{"compound": "CaAu₆Zn₆", "space_group": "P6/mmm, #191", "system": "point defect V_{Zn}×, supercell of 39 atoms", "method": "DFT (PBEsol)", "mean radial displacement of the defect's first coordination shell (positive outward) [Å]": -0.063, "maximum host-atom displacement [Å]": 0.156}